Simulation summary

intermediate that forms as HBr cleaves the Zn–Se bond of an aqueous Zn(OH)(H2O)2-SeH cluster representing ZnSe, 3 further explicit waters, etchant at 1 mol/L, its parts already together, a path on which the metal first binds the new group; at this point: with the bond whole and a new group other than water on the metal | ωB97M-V/SMD//B3LYP-D4 | Zn-Se Wiberg bond order (bond to the leaving group) 0.35 | intrinsic atomic orbital charge on the central Zn 1.40 e | intrinsic atomic orbital charge on the leaving Se -0.76 e | Zn-Br Wiberg bond order (new bond) 0.26